First-principles data

Task: estimate the HSE06-D3(BJ) on r2SCAN+rVV10 geometries result for a heterostructure of monolayer SnSe$_2$ on polar monolayer CuBiP$_2$Se$_6$ (√3 × √3 R30° on 1 × 1, polar layer strained to fit, switching from the away-from-SnSe$_2$ to the toward-SnSe$_2$ dipole state) (remark: not checked against measurements).
Answer: variation of the out-of-plane electrostatic potential step Δφ (upper vacuum minus lower vacuum) 0.528 V